{"compound": "Ia-3 Dy2O3(110) on Pnma SnS(100)", "method": "r2SCAN+rVV10 with HSE06 band edges", "remark": "4f levels left out", "VBM of Dy₂O₃ relative to SnS [eV]": -2.82, "CBM of Dy₂O₃ relative to SnS [eV]": 1.44}
{"compound": "GaSe (0001) [P6̄m2] with a KCl (100) [Fm3̄m] overlayer", "method": "r2SCAN+rVV10", "work per unit area to separate the interface into two free surfaces [J/m²]": 0.195, "smallest cross-interface atomic separation [Å]": 3.67, "interface dipole barrier [eV]": -0.175}
{"compound": "BaSi₂O₅ (100) [Pnma]/BaO (100) [Fm3̄m] stack", "method": "r2SCAN+rVV10 with HSE06 band edges", "VBM of BaSi₂O₅ relative to BaO [eV]": -2.22, "CBM of BaSi₂O₅ relative to BaO [eV]": 1.24}
{"compound": "WO₃ (001) [P4/nmm] with a Rh (100) [Fm3̄m] overlayer", "method": "r2SCAN+rVV10", "remark": "this method failed a lab check: work of separation", "work per unit area to separate the interface into two free surfaces [J/m²]": 1.06}
{"compound": "BaZnOS", "space_group": "Cmcm, No. 63", "method": "DFT (r2SCAN)", "net magnetization [μB per atom]": 0.00}
{"compound": "GaN covered by amorphous B₀.₇Y₀.₃O₁.₅", "method": "r2SCAN with hybrid band edges", "remark": "a learned potential made the glass", "hole barrier height [eV]": 1.55}
{"compound": "ordered In₀.₅Al₀.₅N", "space_group": "Pna2₁, No. 33", "method": "an estimate of the branch point (r2SCAN)", "branch-point energy relative to the valence band maximum [eV]": 2.09}
{"compound": "CrRh deposited on amorphous ZrO₂", "method": "DFT (r2SCAN)", "remark": "a learned potential made the glass; this method failed a lab check: effective work function on HfO₂", "eWF [eV]": 4.30}
{"compound": "BiVO₄ (010) [C2/c] with a W (100) [Im3̄m] overlayer", "method": "r2SCAN+rVV10", "remark": "this method failed a lab check: work of separation", "work per unit area to separate the interface into two free surfaces [J/m²]": 2.97}
{"compound": "F-43m SiC(110) on F-43m AlP(110)", "method": "r2SCAN+rVV10 with HSE06 band edges", "VBM of SiC relative to AlP [eV]": -0.311, "CBM of SiC relative to AlP [eV]": -0.352}
{"compound": "Si₃N₄ (101̄0) [P6₃/m] with a RuAl (100) [Pm3̄m] overlayer", "method": "r2SCAN+rVV10", "smallest cross-interface atomic separation [Å]": 2.14, "interface dipole barrier [eV]": -1.18}
{"compound": "CaS (100) [Fm3̄m]/CaCN₂ (011̄2) [R3̄m] stack", "method": "r2SCAN+rVV10 with HSE06 band edges", "VBM of CaS relative to CaCN₂ [eV]": 0.490, "CBM of CaS relative to CaCN₂ [eV]": -0.968}
{"compound": "TiO₂ (110) [P4₂/mnm] with a ThNiSn (110) [F4̄3m] overlayer", "method": "r2SCAN+rVV10", "work per unit area to separate the interface into two free surfaces [J/m²]": 1.80, "smallest cross-interface atomic separation [Å]": 2.23, "interface dipole barrier [eV]": -1.47}
{"compound": "CaI₂ (0001) [P3̄m1] with a LiPb (112̄0) [R3̄m] overlayer", "method": "r2SCAN+rVV10", "smallest cross-interface atomic separation [Å]": 3.35, "interface dipole barrier [eV]": 0.366}
{"compound": "thortveitite-type Ca2As2O7", "space_group": "C2/m", "method": "HSE06 with spin-orbit coupling where it matters, averaged at 300 K, over all directions", "average effective mass of holes with the HSE06 hybrid functional [m_0]": 3.03}
{"compound": "GeSe on SnS2", "method": "HSE06 with r2SCAN's spin-orbit shift", "remark": "unreliable, as it has next to no gap", "computed Eg(SnS₂) [eV]": 2.46, "computed Eg(GeSe) [eV]": 1.82}
{"compound": "RbGeI₃ (110) [Pm3̄m]/Ag₂SO₄ (011) [Fddd] stack", "method": "r2SCAN+rVV10 with HSE06 band edges", "VBM of RbGeI₃ relative to Ag₂SO₄ [eV]": 1.66, "CBM of RbGeI₃ relative to Ag₂SO₄ [eV]": -1.15}
{"compound": "ZrCu2Al5", "space_group": "I4/mmm", "method": "DFT (r2SCAN)", "net magnetization [μB per atom]": 0.00}
{"compound": "Co₂AlSi₂ (0001) [P3̄m1] with a Na (111) [Im3̄m] overlayer", "method": "r2SCAN+rVV10", "work per unit area to separate the interface into two free surfaces [J/m²]": 1.39, "smallest cross-interface atomic separation [Å]": 2.88, "work function of Na minus that of Co₂AlSi₂ [eV]": -2.45}
{"compound": "Mg3MoO6", "space_group": "R-3", "method": "DFT (r2SCAN)", "net magnetization [μB per atom]": 0.00}
{"compound": "MnPd (110) [P4/mmm] on a SrGd₂O₄ (100) [Pnma] substrate", "method": "r2SCAN+rVV10 with HSE06 band edges", "remark": "this method failed a lab check: a barrier's change between two metals on one substrate; 4f levels left out", "electron barrier height [eV]": 2.47, "hole barrier height [eV]": 2.62}
{"compound": "Sc₂O₃ (100) [Ia3̄] with an AlGaN₂ (010) [Pmc2₁] [wurtzite (10-10)] overlayer", "method": "r2SCAN+rVV10", "work per unit area to separate the interface into two free surfaces [J/m²]": 1.40, "smallest cross-interface atomic separation [Å]": 1.90, "interface dipole barrier [eV]": 1.56}
{"compound": "Gd–InAs (110) interface", "method": "DFT (r2SCAN)", "interfacial energy per unit area (γ_int) [J/m²]": -3.72}
{"compound": "AlB₂ (101̄2) [P6/mmm] on a Sr₃P₄ (010) [Fdd2] substrate", "method": "r2SCAN+rVV10 with HSE06 band edges", "remark": "this method failed a lab check: a barrier's change between two metals on one substrate", "electron barrier height [eV]": 0.894, "hole barrier height [eV]": 0.607}
{"compound": "Nb₂O₅ (100)–Pd (111) interface", "method": "r2SCAN+rVV10", "remark": "this method failed a lab check: a work of adhesion's change between two substrates", "reversible work per unit area to separate the interface into two free surfaces [J/m²]": 1.06, "adhesion work (no more than twice the surface energy of the metal) [J/m²]": 1.06, "contact angle [degrees]": 116}
{"compound": "Cu₂CdSiTe₄ (103) [I4̄2m] with a Cu₂MgSiS₄ (010) [Pmn2₁] overlayer", "method": "r2SCAN+rVV10", "work per unit area to separate the interface into two free surfaces [J/m²]": 0.281, "smallest cross-interface atomic separation [Å]": 2.29, "interface dipole barrier [eV]": -0.0573}
{"compound": "In₄Te₃ (010) [Pnnm] with an Au (111) [Fm3̄m] overlayer", "method": "r2SCAN+rVV10", "smallest cross-interface atomic separation [Å]": 2.68, "interface dipole barrier [eV]": 0.876}
{"compound": "Pm-3m LaZn(100) on Pnma NdScO3(101)", "method": "r2SCAN+rVV10", "smallest cross-interface atomic separation [Å]": 2.41, "interface dipole barrier [eV]": 1.99}
{"compound": "MgO (100) [Fm3̄m] with a PtP₂ (100) [Pa3̄] overlayer", "method": "r2SCAN+rVV10", "work per unit area to separate the interface into two free surfaces [J/m²]": 0.485, "smallest cross-interface atomic separation [Å]": 2.92, "interface dipole barrier [eV]": 0.437}
{"compound": "P63/mmc Er(10-10) on I4/mmm Ba2ZrS4(001)", "method": "r2SCAN+rVV10 with HSE06 band edges", "remark": "this method failed a lab check: a barrier's change between two metals on one substrate; 4f levels left out", "electron barrier height [eV]": -1.23, "hole barrier height [eV]": 2.60}
{"compound": "WTeSe on SnSe", "method": "r2SCAN+rVV10 with HSE06 band edges", "CBM of WTeSe relative to SnSe [eV]": -0.687}
{"compound": "GeTe (110) [Fm3̄m] with a CdSiAs₂ (101) [I4̄2d] overlayer, coincidence cell 2", "method": "r2SCAN+rVV10", "work per unit area to separate the interface into two free surfaces [J/m²]": 0.450, "smallest cross-interface atomic separation [Å]": 2.71, "interface dipole barrier [eV]": -0.192}